DFT results

With LC-ωPBE-D3(BJ)/SMD//B3LYP-D4, we obtain for the aqueous-phase hydrolysis of the Si-O linkage by H3O⁺ in the SiF3-OSi(OH)F2 cluster representing SiO2 (3 additional explicit H₂O, etchant at 1 mol L⁻¹, associative reaction path) (remark: this method missed its lab check; the change with temperature is unreliable; probably too high, as the hydronium must stay beside the bond) a log10 of the Eyring rate per bond in s⁻¹ (80 °C, 1 mol/L of etchant) of 1.0 and a log10 of the Eyring rate per bond in s⁻¹ (160 °C, 1 mol/L of etchant) of 1.2.
Calculations on aqueous-phase hydrolysis by H2O of the Si–O bond of the SiO_xN_y model cluster Si(NHSiH3)(OSiH3)(OH)-OSiH3 (associative mechanism, in pure water, 3 extra water molecules treated explicitly) with ωB97M-V/C-PCM//B3LYP-D4 (remark: this method missed its lab check; the change with temperature is unreliable) yield a log10 of the Eyring rate per bond in s⁻¹ (80 °C, in pure water) of -2.4 and a log10 of the Eyring rate per bond in s⁻¹ (160 °C, in pure water) of -1.5.
With LC-ωPBE-D3(BJ)/SMD//B3LYP-D4, we obtain for the aqueous cleavage of the Si-N bond of Si(NH2)2(OH)-NHSiH3 (a cluster model of silicon nitride) by HF (3 further explicit waters, etchant at 1 mol/L, associative path) (remark: this method missed its lab check; the change with temperature is unreliable; probably overstates the barrier, as another protonated group would leave first; ωB97M-V's Si-N barriers are far below those from measured etch rates) a log10 of the Eyring rate per bond in s⁻¹ (80 °C, 1 mol/L of etchant) of 4.9.
With ωB97M-V/C-PCM//B3LYP-D4, we obtain for the aqueous Ti(OH)3-OTi(OH)3 + HF2⁻ reaction (Ti–O cleavage, TiO2 cluster model) (extra explicit waters: 3, etchant: 1 M, path: new group binds to the metal first) (remark: this method missed its lab check; the change with temperature is unreliable; the metal has fewer neighbors than in many solids, so may react far more easily than its film; the metal may hold too few waters; ωB97M-V's barriers on metals are below measured ones; forms with a further bridge, which can be much lower, were left out) a log10 of the Eyring rate per bond in s⁻¹ (80 °C, 1 mol/L of etchant) of 5.3.
With r2SCAN-D4/SMD//B3LYP-D4, we obtain for Ge–Sn oxidation by HO2⁻(aq) in GeSn modeled as the Ge(OH)3-SnH3 cluster (stepwise oxidative pathway, 1 M etchant, 3 added explicit waters) (remark: this method missed its lab check; the change with temperature is unreliable) a log10 of the Eyring rate per bond in s⁻¹ (80 °C, 1 mol/L of etchant) of 9.4.
Calculations on the aqueous cleavage of the Si-O bond of SiH3-OSiH3 (a cluster model of hydrogen silsesquioxane) by acid hydrolysis with H3O⁺ (3 additional explicit H₂O, etchant at 1 mol L⁻¹, associative reaction path) with ωB97M-V/C-PCM//B3LYP-D4 (remark: this method missed its lab check; the change with temperature is unreliable; probably too high, as the hydronium must stay beside the bond) yield a log10 of the Eyring rate per bond in s⁻¹ (80 °C, 1 mol/L of etchant) of -0.6 and a log10 of the Eyring rate per bond in s⁻¹ (160 °C, 1 mol/L of etchant) of 0.5.
Calculations on the aqueous cleavage of the Si-N bond of Si(NHSiH3)2F-NHSiH3 (a cluster model of silicon nitride) by H2PO4⁻ (3 further explicit waters, etchant at 1 mol/L, associative path) with PBE0-D3(BJ)/SMD//B3LYP-D4 (remark: this method missed its lab check; the change with temperature is unreliable; ωB97M-V's Si-N barriers are far below those from measured etch rates) yield a log10 of the Eyring rate per bond in s⁻¹ (80 °C, 1 mol/L of etchant) of 5.4 and a log10 of the Eyring rate per bond in s⁻¹ (160 °C, 1 mol/L of etchant) of 4.8.
Calculations on the aqueous cleavage of the Si-O bond of Si(OH)2F-OSi(OH)3 (a cluster model of SiO2) by water (helped by NH4⁺) (3 further explicit waters, etchant at 1 mol/L, associative path) with r2SCAN-D4/SMD//B3LYP-D4 (remark: this method missed its lab check; the change with temperature is unreliable) yield a log10 of the Eyring rate per bond in s⁻¹ (80 °C, 1 mol/L of etchant) of 3.5.